{"compound": "NaCl-type tin arsenide", "system": "at 3 GPa", "method": "PBEsol", "a-axis lattice constant [Å]": 5.644, "mass density [g/cm³]": 7.152, "average nearest-neighbor distance [Å]": 2.822, "shortest Sn nearest-neighbour distance [Å]": 2.822, "maximum first-shell bond length around tin [Å]": 2.822, "volumetric strain [%]": -3.685, "measured": "SnAs (rock-salt, Fm-3m) at ambient pressure: a = 5.68 Å"}
{"compound": "orthorhombic ordered GaAs0.25Sb0.75", "space_group": "Amm2", "system": "-1% uniaxial strain along [010]", "method": "PBE", "a-axis lattice constant [Å]": 4.321, "lattice constant b [Å]": 8.549, "unit-cell parameter c [Å]": 12.24, "mass density [g/cm³]": 5.281, "average nearest-neighbor distance [Å]": 2.590, "shortest As nearest-neighbour distance [Å]": 2.530}
{"compound": "trigonal Cd3MnAs2I2", "space_group": "P3m1", "system": "+2% uniaxial strain along [1-100]", "method": "PBEsol", "a-axis lattice constant [Å]": 4.515, "unit-cell parameter c [Å]": 14.78, "mass density [g/cm³]": 5.148, "average nearest-neighbor distance [Å]": 2.614, "shortest As nearest-neighbour distance [Å]": 2.398, "maximum first-shell bond length around arsenic [Å]": 2.591}
{"compound": "Hg4ZnSe5", "space_group": "R3m", "system": "+1% uniaxial strain along [0001]", "method": "PBEsol", "a-axis lattice constant [Å]": 4.255, "unit-cell parameter c [Å]": 53.07, "mass density [g/cm³]": 7.558, "average nearest-neighbor distance [Å]": 2.597, "shortest Zn nearest-neighbour distance [Å]": 2.448, "maximum first-shell bond length around zinc [Å]": 2.548}
{"compound": "trigonal ordered Hg0.5Zn0.5S0.5Se0.5", "space_group": "P3m1", "system": "-4.5% biaxial strain in the (0001) plane", "method": "PBE", "a-axis lattice constant [Å]": 3.934, "unit-cell parameter c [Å]": 28.34, "mass density [g/cm³]": 6.593, "average nearest-neighbor distance [Å]": 2.446, "shortest Zn nearest-neighbour distance [Å]": 2.325, "maximum first-shell bond length around zinc [Å]": 2.458}
{"compound": "orthorhombic PdAuBi8", "space_group": "C222", "system": "-2.25% uniaxial strain along [010]", "method": "PBEsol", "a-axis lattice constant [Å]": 6.696, "lattice constant b [Å]": 12.39, "unit-cell parameter c [Å]": 6.761, "mass density [g/cm³]": 11.69, "average nearest-neighbor distance [Å]": 2.913, "shortest Bi nearest-neighbour distance [Å]": 2.889}
{"compound": "monoclinic NbWSi4", "space_group": "C2/m", "system": "-0.75% uniaxial strain along [010]", "method": "PBE", "a-axis lattice constant [Å]": 8.681, "lattice constant b [Å]": 3.230, "unit-cell parameter c [Å]": 6.539, "mass density [g/cm³]": 7.603, "average nearest-neighbor distance [Å]": 2.647, "shortest W nearest-neighbour distance [Å]": 2.644}
{"compound": "trigonal ordered AlTe0.25Se0.5S0.25", "space_group": "P3", "system": "+1% biaxial strain in the (0001) plane", "method": "PBE+D3(BJ)", "a-axis lattice constant [Å]": 6.582, "unit-cell parameter c [Å]": 16.37, "mass density [g/cm³]": 3.452, "average nearest-neighbor distance [Å]": 2.441, "shortest S nearest-neighbour distance [Å]": 2.304, "maximum first-shell bond length around sulfur [Å]": 2.346}
{"compound": "CrMoO6", "space_group": "P21/m", "system": "-2.25% biaxial strain in the (001) plane", "method": "rev-vdW-DF2", "a-axis lattice constant [Å]": 3.950, "lattice constant b [Å]": 3.495, "unit-cell parameter c [Å]": 14.16, "mass density [g/cm³]": 4.144, "average nearest-neighbor distance [Å]": 1.705, "shortest Mo nearest-neighbour distance [Å]": 1.684}
{"compound": "trigonal IrCo2Si6", "space_group": "P-3m1", "system": "at 5 GPa", "method": "PBE", "a-axis lattice constant [Å]": 3.834, "unit-cell parameter c [Å]": 9.500, "mass density [g/cm³]": 6.571, "average nearest-neighbor distance [Å]": 2.301, "average nearest-neighbor distance at the 8-coordinate Ir site [Å]": 2.444}
{"compound": "monoclinic MoSSe", "space_group": "Cm", "system": "at 0.5 GPa", "method": "PBE+D3(BJ)", "a-axis lattice constant [Å]": 25.35, "lattice constant b [Å]": 3.207, "unit-cell parameter c [Å]": 5.550, "mass density [g/cm³]": 6.245, "average nearest-neighbor distance [Å]": 2.439, "shortest Se nearest-neighbour distance [Å]": 2.512}
{"compound": "rhombohedral KCo3Al8O17", "space_group": "R3m", "method": "PBE+U", "a-axis lattice constant [Å]": 5.645, "unit-cell parameter c [Å]": 34.41}
{"compound": "Ta2WMoP4", "space_group": "Pmm2", "method": "r2SCAN", "a-axis lattice constant [Å]": 3.273, "lattice constant b [Å]": 6.503, "unit-cell parameter c [Å]": 5.674, "mass density [g/cm³]": 10.53, "average nearest-neighbor distance [Å]": 2.478}
{"compound": "tetragonal Zn4ZrSb2As2", "space_group": "P4/mmm", "system": "+3% biaxial strain in the (001) plane", "method": "PBEsol", "a-axis lattice constant [Å]": 4.053, "unit-cell parameter c [Å]": 12.47, "mass density [g/cm³]": 6.048, "average nearest-neighbor distance [Å]": 2.681, "shortest Zn nearest-neighbour distance [Å]": 2.627, "maximum first-shell bond length around zinc [Å]": 2.866}
{"compound": "SnGe3Se2Te2", "space_group": "Pm", "method": "rev-vdW-DF2", "a-axis lattice constant [Å]": 4.481, "lattice constant b [Å]": 4.128, "unit-cell parameter c [Å]": 11.58, "mass density [g/cm³]": 5.811, "average nearest-neighbor distance [Å]": 2.705, "lattice angle β of the conventional cell [degrees]": 90.86}
{"compound": "rhombohedral Ga4Al3Sb7", "space_group": "R3m", "method": "r2SCAN", "a-axis lattice constant [Å]": 4.353, "unit-cell parameter c [Å]": 74.50, "mass density [g/cm³]": 4.939, "average nearest-neighbor distance [Å]": 2.660}